DFT results

When an O vacancy near the interface of HfO2/SiO2 on Si0.75Ge0.25(001) strained to Si (0.7 Å into the amorphous SiO2 from interface 1, the upper (001) face of Si0.75Ge0.25 against SiO2, total charge 0, reaction: Si-Si + HF → Si-F + H-Si) is calculated with HSE (remark: one path at one site in one model; the products have a lower arrangement; not checked against measurements), the formation energy of the final state from the neutral site and gas-phase HF is -1.71 eV. When vacant O site near the boundary between non-crystalline Al2O3 and non-crystalline SiO2 (6.1 Å into the amorphous SiO2 from interface 1, total charge 0, reaction: among the atoms of Si-Si + HF, a step that breaks F-H and forms Si-H and Si-F) is calculated with RPBE (remark: one path at one site in one model; may include a change elsewhere in the stack; not checked against measurements), the formation energy of the final state from the neutral site and gas-phase HF is -3.49 eV. We ran HISS on a pristine Si-O bond near the interface of non-crystalline SiO2 on β-Ga2O3(-201) (1.7 Å into the amorphous SiO2 from interface 1, total charge 0, reaction: Si-O + HF → Si-F + H-O) (remark: one path at one site in one model; the bonds that change differ from those named; an end point may not be fully relaxed; not checked against measurements) and found that its formation energy of the final state from the neutral site and gas-phase HF is -1.05 eV. When oxygen vacancy near the Si4O5N2/Si(001) interface (0.8 Å into the amorphous Si4O5N2 from interface 1, total charge 0, reaction: among the atoms of Si-Si + HF, a step that breaks F-H and forms Si-F and Si-H) is calculated with HISS (remark: one path at one site in one model; an end point may not be fully relaxed; may include a change elsewhere in the stack; the products have a lower arrangement; not checked against measurements), the formation energy of the final state from the neutral site and gas-phase HF is -2.91 eV.